Simulation summary

compound & space group & system & method & remark & result & measured \\
\hline
Sn$_{3}$Cr & #139 & - & r2SCAN & - & density of states within about 0.2 eV of the Fermi level 0.462 states/eV per atom; spin polarisation near the Fermi level 12.16 % & - \\
NiPtCo$_{2}$Fe$_{6}$ & #99 & - & PBEsol & - & density of states within about 0.2 eV of the Fermi level 0.830 states/eV per atom; spin polarisation near the Fermi level -44.66 %; largest spin moment on one atom 2.910 μB & - \\
Pt5Ag & P4/mmm & +1.6% biaxial strain in the (100) plane & HLE17 & - & density of states within about 0.2 eV of the Fermi level 1.419 states/eV per atom & - \\
AlTi$_{2}$ScO$_{6}$ & #146 & - & PBEsol & - & density of states within about 0.2 eV of the Fermi level 0.441 states/eV per atom; spin polarisation near the Fermi level 76.24 %; largest spin moment on one atom 0.818 μB & - \\
CdHg$_{2}$Te$_{3}$ & #164 & cell parameters taken from Hg$_{2}$ZnTe$_{3}$ & HSE06 & - & density of states within about 0.2 eV of the Fermi level 0.410 states/eV per atom & - \\
IrBa$_{2}$O$_{6}$ & #225 & (110) in-plane biaxial strain of +4.5%, no out-of-plane cell relaxation & optB86b-vdW & - & density of states within about 0.2 eV of the Fermi level 0.708 states/eV per atom & - \\
AuYSi & #194 & - & OFR2 & - & density of states within about 0.2 eV of the Fermi level 0.389 states/eV per atom & - \\
Al$_{3}$Nb$_{2}$ & #63 & - & r2SCAN & - & density of states within about 0.2 eV of the Fermi level 0.550 states/eV per atom & - \\
V3Cr5 & P4/mmm & - & rSCAN & - & density of states within about 0.2 eV of the Fermi level 0.604 states/eV per atom & - \\
CdAsP & #5 & pressurized to 2 GPa & HSE06 & - & density of states within about 0.2 eV of the Fermi level 0.241 states/eV per atom & - \\
ordered FeS$_{0.25}$Te$_{0.75}$ & #99 & - & rev-vdW-DF2 & - & density of states within about 0.2 eV of the Fermi level 0.719 states/eV per atom; spin polarisation near the Fermi level -5.82 %; largest spin moment on one atom 1.880 μB & - \\
Sb2Al3PAs4 & Imm2 & - & TASK & - & density of states within about 0.2 eV of the Fermi level 0.283 states/eV per atom & - \\
HgPt$_{6}$Fe & #123 & cell parameters taken from FePt$_{6}$Zn & PBEsol & - & density of states within about 0.2 eV of the Fermi level 0.778 states/eV per atom; spin polarisation near the Fermi level -5.78 %; largest spin moment on one atom 3.097 μB; orbital moment of the most magnetic element 0.035 μB & - \\
Sr2MoO4 & I4/mmm & on the lattice of Sr2VO4 & PBEsol & - & density of states within about 0.2 eV of the Fermi level 0.301 states/eV per atom & - \\
gamma-MoC & P-6m2 & +2% uniaxial strain along [1-100] & BEEF-vdW & - & density of states within about 0.2 eV of the Fermi level 0.224 states/eV per atom; mean Fermi velocity 5.428 10⁵ m/s; energy relative to the unstrained cell 7.017 meV/atom; uniaxial stress, positive in tension 10.49 GPa & - \\
Al$_{5}$RuTi & #123 & -2% biaxial strain parallel to (001) & LAK & - & density of states within about 0.2 eV of the Fermi level 0.343 states/eV per atom & - \\
PtNiW$_{2}$ & #25 & pressurized to 2 GPa & SOGGA11 & - & density of states within about 0.2 eV of the Fermi level 0.718 states/eV per atom; mean Fermi velocity 3.577 10⁵ m/s & - \\
trimanganese silicide & #223 & pressurized to 4 GPa & r2SCAN & - & density of states within about 0.2 eV of the Fermi level 0.947 states/eV per atom; spin polarisation near the Fermi level 63.30 %; largest spin moment on one atom 1.718 μB & Mn3Si (D0_3, Fm-3m) at ambient pressure: ordered moment 1.72 μB (for Mn, 4.2 K, C site) \\
Cu$_{4}$AgPt$_{3}$ & #25 & - & LDA & - & density of states within about 0.2 eV of the Fermi level 0.491 states/eV per atom & - \\
Cu$_{2}$Yb & #227 & cell parameters taken from YbPt$_{2}$ & PBEsol & doubtful: two programs disagree under PBEsol & density of states within about 0.2 eV of the Fermi level 0.697 states/eV per atom & - \\
Mn$_{3}$MoHf$_{2}$ & #166 & - & SCAN & doubtful & density of states within about 0.2 eV of the Fermi level 0.689 states/eV per atom; spin polarisation near the Fermi level -17.26 %; largest spin moment on one atom 2.132 μB & - \\
Sn3SSe3Te2 & P3m1 & - & HSE06+D3(BJ) & - & density of states within about 0.2 eV of the Fermi level 0.120 states/eV per atom & - \\
Co4Fe3Pd & P-6m2 & - & PBEsol+SOC & - & density of states within about 0.2 eV of the Fermi level 1.196 states/eV per atom; largest spin moment on one atom 2.476 μB; largest orbital moment on one atom, in size 0.081 μB & - \\
Ni$_{2}$Co$_{5}$Fe$_{2}$Si & #123 & - & PBEsol+SOC & - & density of states within about 0.2 eV of the Fermi level 1.874 states/eV per atom & - \\